First-principles data

AlN, Y_Al-N_i pair, charge state +3, C1 symmetry; r2SCAN (remark: the structure may be metastable in r2SCAN); shortest N–N bond length at the defect 1.251 Å; net integrated spin magnetization 0 μ_B
wurtzite GaN [P63mc], Fe on Ga's site next to interstitial N, charge 0, Cs symmetry; RPBE at r2SCAN's lattice; d(N–N) at the defect 1.332 Å